First-principles data

[r2SCAN] rhombohedral NaAlSn2O6 (R3, #146): computed band gap = 2.72 eV
[mBEEF] hexagonal CaRh3Ga2 (P6/mmm, #191), constrained to the LaRh3Ga2 lattice: computed band gap = 0.00 eV
[PBEsol] C (Fd-3m), +1.5% biaxial strain in the (110) plane: computed band gap = 3.83 eV [observed: unstrained C (diamond, Fd-3m): band gap = 5.4 eV (300 K)]
[AM05] trigonal CdPbTeO6 (P312, #149): computed band gap = 0.74 eV
[PBEsol] monoclinic GaAlN2 (Cm, #8), +1.5% uniaxial deformation along [100]: computed band gap = 2.81 eV
[PBEsol+D3(BJ)] AlGaPBi (Cc): computed band gap = 0.71 eV
[SCAN0] trigonal InGaAlAs3 (P3m1, #156), -1.5% uniaxial deformation along [0001]: computed band gap = 1.86 eV
[HSE06] trigonal Ba2MgO3 (P-3m1, #164): computed band gap = 3.48 eV